Ti2Ag (space group I4/mmm), neutral Ti-on-Ag antisite, under +2% of biaxial strain in the (001) plane, 27-atom cell, Ti-rich; LDA (remark: doubtful: it includes the strain energy of another functional's geometry); defect formation enthalpy ΔH_f: 0.56 eV
ordered WSi1.5Ge0.5 (space group Amm2); SevenNet-0 (machine-learned potential) (remark: without LO-TO splitting); maximum zone-center phonon frequency (no LO-TO splitting): 334 cm^-1
ordered Hf0.75Ti0.25C (space group R-3m), neutral Hf monovacancy (V_Hf) (site 2 of 2), relative to the pure elements, supercell of 32 atoms; SevenNet-l3i5 (machine-learned potential); defect formation enthalpy ΔH_f: 8.22 eV
Li2NbO6Ta (space group R3), neutral Li antisite on the Nb site (Li_Nb), calculated in a cell of 40 atoms; LDA; total spin magnetic moment of the cell: 4 Bohr magnetons; largest single-site spin moment (m_max): 0.868 Bohr magnetons
Ir3Zr, thin (111)-oriented layer, around 9 Å in thickness; PBE; electron work function: 4.73 eV
ordered Ga0.5Al0.5N (space group Cm), neutral Al monovacancy (V_Al) (site 3 of 3), calculated in a cell of 24 atoms; r2SCAN (remark: doubtful); total spin magnetic moment of the cell: 3 Bohr magnetons
(10-10) ordered Ge0.75Si0.25 surface (space group P6_3mc), 10.3 Å slab, dangling bonds saturated with H; PBEsol; CBM depth below vacuum: 3.69 eV
(110) CsCl-type TiZn surface, film 10.9 angstroms in thickness; optB88-vdW; surface energy per unit area: 1.98 J/m^2